DFT results

| Crystal | Space group | Case | Functional | Remark | Substitutional energy [eV] |
|---|---|---|---|---|---|
| orthorhombic Sr$_2$CuO$_3$ | Immm | point defect Pt$_{Cu}$, 1/5 substitution | optPBE-vdW | doubtful: it includes the strain energy of another functional's geometry | 0.16 |